{"formula": "zirconium silicate (ZrSiO4)", "sg": "I41/amd, No. 141", "case": "interstitial molybdenum (Mo_i) diffusion, path: the lowest for long-range travel along one line, charge +2", "xc": "hybrid DFT (HSE06)", "remark": "the supercell may bias an open shell's anisotropy; not checked against measurements", "lowest principal value of the saddle's elastic dipole less the ground state's orientation average (positive if it expands the crystal) [eV]": -3.9, "middle principal value of the saddle's elastic dipole less the ground state's orientation average (positive if it expands the crystal) [eV]": 3.5, "highest principal value of the saddle's elastic dipole less the ground state's orientation average (positive if it expands the crystal) [eV]": 9.9}
{"formula": "HfO2:Y (Pca2₁, Y on 6.25% of cation sites, 1.56% of O sites vacant for charge balance), dopants filling adjacent (010) cation planes in turn", "case": "supercell of Hf30Y2O63, σij = 0 for all components", "xc": "DFT (PBEsol)", "remark": "not checked against measurements", "mean optical permittivity": 5.07}